Simulation summary

With r2SCAN+rVV10, we obtain for diffusion of the Cu vacancy in bulk θ-CuAl2 (remark: the same calculation in r2SCAN missed its lab check) a migration energy of 0.85 eV.